DFT results

When Lu₄S₅ (space group I4/m) is calculated with r2SCAN, the density is 7.45 g/cm3, the formation energy with respect to competing phases is 5 meV/atom, the atomization energy per atom is 5.82 eV per atom and the Fermi-level density of states is 0.28 per eV per atom.
We ran r²SCAN+rVV10 on W₂Ga₅ (space group P4/mbm) and found that its density is 10.77 g/cm3, its formation energy with respect to competing phases is 96 meV/atom, its atomization energy per atom is 4.53 eV per atom and its Fermi-level density of states is 0.39 per eV per atom.
We ran r²SCAN+rVV10 on PdSbPo (space group P2₁3) and found that its density is 9.72 g/cm3, its formation energy with respect to competing phases is 7 meV/atom, its atomization energy per atom is 3.53 eV per atom and its Fermi-level density of states is 0.41 per eV per atom.
When Pb2(BO3)F (space group P1) is calculated with r2SCAN, the density is 7.43 g/cm3 and the formation energy with respect to competing phases is 45 meV/atom.
We ran r2SCAN on Cs2Ba2SnSe (space group R-3m) and found that its density is 4.16 g/cm3, its formation energy with respect to competing phases is 102 meV/atom and its atomization energy per atom is 2.85 eV per atom.
We ran r2SCAN on LaIr2Si2N (space group I4/mmm) and found that its density is 10.27 g/cm3, its formation energy with respect to competing phases is -66 meV/atom and its Fermi-level density of states is 0.29 per eV per atom.
When NbRhGe (space group F-43m) is calculated with r2SCAN, the density is 8.51 g/cm3 and the atomization energy per atom is 5.90 eV per atom.
We ran r2SCAN on Li₃MgPb₄ (space group Im-3m) and found that its density is 7.81 g/cm3, its formation energy with respect to competing phases is 9 meV/atom, its atomization energy per atom is 2.47 eV per atom and its Fermi-level density of states is 0.33 per eV per atom.
We ran r2SCAN on KFePdO₄ (space group P2/m) and found that its density is 4.43 g/cm3 and its atomization energy per atom is 4.23 eV per atom.
Measurements on NbP2 (C2/m) find a density of 5.392 g/cm³ (X-ray). When niobium diphosphide (NbP₂) (space group C2/m) is calculated with r2SCAN, the density is 5.33 g/cm3, the atomization energy per atom is 5.17 eV per atom and the Fermi-level density of states is 0.041 per eV per atom.
Experimentally, As2Se3 (P21/c) has a density of 4.85 g/cm³ (monoclinic, single crystal, 293 K). Experimentally, As2Se3 (phase not stated) has a cohesive energy of 2.93 eV per atom (heats of formation). We ran r²SCAN+rVV10 on monoclinic arsenic triselenide and found that its density is 4.91 g/cm3, its formation energy with respect to competing phases is -34 meV/atom and its atomization energy per atom is 2.98 eV per atom.
When SrMg₃Zn (space group P4/nmm) is calculated with PBEsol, the density is 2.96 g/cm3 and the Fermi-level density of states is 0.47 per eV per atom.
We ran r2SCAN on NaAu(SH)₂ (space group C2) and found that its density is 4.12 g/cm3, its formation energy with respect to competing phases is 23 meV/atom and its atomization energy per atom is 2.98 eV per atom.
When Sb2Te3 (R-3m) is measured, the density is 6.44 g/cm³ (298 K) and the cohesive energy is 2.53 eV per atom (heats of formation). We ran r2SCAN on antimony telluride (Sb₂Te₃) (space group P-3m1) and found that its density is 6.01 g/cm3, its formation energy with respect to competing phases is -34 meV/atom and its atomization energy per atom is 2.51 eV per atom.
We ran PBEsol on YScP (space group Pnma) and found that its density is 4.54 g/cm3 and its Fermi-level density of states is 1.09 per eV per atom.
We ran r2SCAN on BaHf4S8 (space group R-3m) and found that its density is 5.34 g/cm3, its formation energy with respect to competing phases is -15 meV/atom, its atomization energy per atom is 5.87 eV per atom and its Fermi-level density of states is 0.32 per eV per atom.
When KBa2Si2Cl (space group Cmmm) is calculated with PBEsol, the density is 3.50 g/cm3 and the Fermi-level density of states is 0.24 per eV per atom.
When CaCu₂O₂ (space group I4₁/amd) is calculated with r2SCAN, the density is 5.07 g/cm3, the formation energy with respect to competing phases is 70 meV/atom and the atomization energy per atom is 4.65 eV per atom.
We ran rev-vdW-DF2 on SnSb₄ (space group R-3m) and found that its density is 6.83 g/cm3 and its Fermi-level density of states is 0.51 per eV per atom.
When La₃H₈ (space group Immm) is calculated with r²SCAN+rVV10, the density is 5.41 g/cm3, the formation energy with respect to competing phases is -2 meV/atom, the atomization energy per atom is 3.58 eV per atom and the Fermi-level density of states is 0.13 per eV per atom.
Measurements on Tl2SiSe3 (P-1) find a density of 6.49 g/cm³ (triclinic, X-ray density). We ran r²SCAN+rVV10 on Tl₂SiSe₃ (space group P-1) and found that its density is 6.53 g/cm3, its formation energy with respect to competing phases is -7 meV/atom and its atomization energy per atom is 3.49 eV per atom.
In experiments on NiS2 (pyrite type, Pa-3), the density is 4.437 g/cm³ (X-ray density). When NiS2 (space group P-3m1) is calculated with r2SCAN, the density is 3.75 g/cm3 and the atomization energy per atom is 3.84 eV per atom.
We ran r2SCAN on AuReO₄ (space group P3₁21) and found that its density is 6.89 g/cm3, its formation energy with respect to competing phases is 63 meV/atom and its atomization energy per atom is 4.91 eV per atom.
When YCd₃ (space group Cmcm) is calculated with r2SCAN, the density is 7.58 g/cm3, the formation energy with respect to competing phases is -20 meV/atom, the atomization energy per atom is 2.16 eV per atom and the Fermi-level density of states is 0.44 per eV per atom.
We ran r2SCAN on Ba₂CuO₃ (space group Immm) and found that its density is 6.28 g/cm3, its formation energy with respect to competing phases is -26 meV/atom and its atomization energy per atom is 4.94 eV per atom.
As measured, YAlO3 (orthorhombic perovskite, Pnma) has a density of 5.35 g/cm³. We ran r2SCAN on yttrium orthoaluminate (YAlO₃) (space group P6₃cm) and found that its density is 4.67 g/cm3 and its atomization energy per atom is 6.79 eV per atom.
We ran r2SCAN on Ba₅Nb₈O₁₈ (space group P4/mmm) and found that its density is 6.77 g/cm3, its formation energy with respect to competing phases is 5 meV/atom, its atomization energy per atom is 6.60 eV per atom and its Fermi-level density of states is 0.23 per eV per atom.
We ran r2SCAN on ThTl₂ (space group Imma) and found that its density is 12.40 g/cm3, its atomization energy per atom is 3.49 eV per atom and its Fermi-level density of states is 0.321 per eV per atom.
Measurements on NaAlH4 (I41/a) find a density of 1.251 g/cm³. We ran r2SCAN on NaAlH4 (space group I41/a) and found that its density is 1.32 g/cm3, its formation energy with respect to competing phases is -14 meV/atom and its atomization energy per atom is 2.54 eV per atom.
When MoTcRh₂ (space group I-4m2) is calculated with PBEsol, the density is 11.84 g/cm3 and the Fermi-level density of states is 1.01 per eV per atom.
When ZrNb2B2 (space group P4/mbm) is calculated with r2SCAN, the density is 7.43 g/cm3, the atomization energy per atom is 6.76 eV per atom and the Fermi-level density of states is 0.51 per eV per atom.
When CuMgAuO₄ (space group Imma) is calculated with r2SCAN, the density is 6.21 g/cm3 and the atomization energy per atom is 3.96 eV per atom.